Simulation summary

Within r2SCAN, amorphous Y$_{2}$Si$_{2}$O$_{7}$ with one added La atom (net charge +3, mean of per-cell minimum-energy sites) (remark: a learned potential made the glass) is found to have an atoms-in-molecules (AIM) charge on La of 2.29 e and a N↑ − N↓ of 0.0 Bohr magnetons.